Calculated properties

CrRu2Pb (R-3m), with the lattice vectors of CrRu2Sn by DFT (PBEsol) → electronic density of states near the Fermi level (within about 0.4 eV) 0.518 states/eV per atom, highest zone-center phonon frequency of the computed cell 235.3 cm⁻¹, maximum spin magnetic moment on a single atom 2.349 Bohr magnetons
Ge3TeSe8 (R-3m), with the lattice vectors of Sn3TeSe8 by HSE06 hybrid DFT → electronic density of states near the Fermi level (within about 0.4 eV) 0.153 states/eV per atom
Ba4Zn5Bi (C2/m) by HSE06 hybrid DFT → electronic density of states near the Fermi level (within about 0.4 eV) 0.618 states/eV per atom, highest zone-center phonon frequency of the computed cell 167.6 cm⁻¹
chromium nitride (I4/mmm) by vdW-DF-cx → electronic density of states near the Fermi level (within about 0.4 eV) 0.794 states/eV per atom, maximum spin magnetic moment on a single atom 2.179 Bohr magnetons [observed: CrN (phase not stated): ordered moment 2.4 μB (for Cr, 77 K)]
Mg5CdPt4Au2 (I4/mmm), pressure: 15 GPa by HSEsol (remark: doubtful) → electronic density of states near the Fermi level (within about 0.4 eV) 0.188 states/eV per atom
Ti5S2Se6Te2 (P3m1), (0001) biaxial strain, ε_∥ = +2%, ε_⊥ = 0 by DFT-LDA → electronic density of states near the Fermi level (within about 0.4 eV) 0.508 states/eV per atom
SrCaNi2C2 (Fmmm) by r2SCAN meta-GGA → electronic density of states near the Fermi level (within about 0.4 eV) 0.407 states/eV per atom, highest zone-center phonon frequency of the computed cell 794.6 cm⁻¹, energy relative to the composition-weighted average of CaNiC and SrNiC in their P42/mmc forms 11.75 meV atom⁻¹
MgLa2ZrO (P4/mmm) by AM05 → electronic density of states near the Fermi level (within about 0.4 eV) 0.918 states/eV per atom